Simulation summary

| compound | system | theory | remark | binding energy of the Ir 4f7/2 photoemission line (zero at the Fermi level, calibrated using one measured line) [eV] | Ir 4f7/2 core-level shift with respect to the substrate line [eV] |
|---|---|---|---|---|---|
| bare (111)-oriented iridium surface | surface Ir atom (bonded to 9 Ir, and to Cl of the adsorbate; level with the adsorbate-free surface's top heavy atom; one of 4 alike) beside reacted WOCl4 (split into Cl3OW (on Ir) and Cl (on Ir)), adsorption density 0.98 nm⁻² | PBEsol ΔSCF on r²SCAN+rVV10 geometries | its lab check passed, but had no case like this; other products may be lower | 60.50 | -0.31 |